DFT results

Crystal & Case & Functional & Remark & Product-complex free energy at 25 °C, referenced to the free reactants [kJ/mol] \\
\hline
the aqueous cleavage of the Ge-Si bond of Ge(SiH3)(OH)F-SiH3 (a cluster model of SiGe) by OH⁻ & 3 further explicit waters, etchant at 1 mol/L, associative path & ωB97M-V/C-PCM//B3LYP-D4 & this method missed its lab check & -60.8 \\